When Ag₃SeF [No. 146] is calculated with DFT (r2SCAN), the elastic stiffness C15 is -2.2 GPa. We ran DFT (r2SCAN) on magnesium sulfide (MgS) [No. 160] and found that its elastic stiffness C11 is 91.3 GPa, its elastic stiffness C12 is 49.2 GPa, its elastic stiffness C13 is 41.0 GPa, its elastic stiffness C33 is 93.4 GPa, its elastic stiffness C44 is 19.3 GPa and its elastic stiffness C14 is 3.5 GPa. We ran DFT (r2SCAN) on intermetallic Zr₂FePd₉ [No. 123] and found that its elastic stiffness C11 is 268 GPa, its elastic stiffness C12 is 141 GPa, its elastic stiffness C13 is 145 GPa, its elastic stiffness C33 is 263 GPa, its elastic stiffness C44 is 105 GPa and its elastic stiffness C66 is 100 GPa. We ran r²SCAN+rVV10 on Y6As2Te3S [C2/m] and found that its elastic stiffness C46 is -10.4 GPa.